Compound  Case  Functional  Remark  Result
α-cristobalite SiO₂(101) with a single-silanol density of 4.9 nm⁻²  band of the O-H stretch of OH bonded to Si (the lower in wavenumber of 2 such; one mode per cell) at the reacting site after the step Hf-O-H* + HfCl4 → Hf-O-HfCl3* + HCl (earlier: HfCl4 binds at O-H and loses Cl as HCl, then H2O replaces the grafted group's Cl with OH, releasing HCl (three times)), simulation cell of 1.6 nm²  r2SCAN+rVV10  the product may have lower forms  average length of the bonds undergoing the stretching vibration 0.966 angstrom; bond-parallel Cartesian force constant k_∥ between the two bonded atoms 48.2 eV/Å²
Si(001)-(2×1):H surface (termination intact outside the sites involved)  band of the Ge-H stretch of GeH bonded to Ge and two Si (one mode per cell) at the reacting site after the step SiH3CH3(g) → SiH2CH3* + H* (at the two atoms of one dimer (bare Ge and bare Ge)), simulation cell of 2.4 nm²  rev-vdW-DF2  the product may have lower forms  average length of the bonds undergoing the stretching vibration 1.555 angstrom
β-Si₃N₄(0001) with 6.0 NH₂/nm² and 6.0 NH/nm²  band of the N-H stretch of hydrogen-bonded NH bonded to two Si (the higher in wavenumber of 2 such; one mode per cell) at the reacting site after the step N-H* + SiH2I2 → N-SiH2I* + HI, simulation cell of 1.5 nm²  rev-vdW-DF2  the product may have lower forms  average length of the bonds undergoing the stretching vibration 1.037 angstrom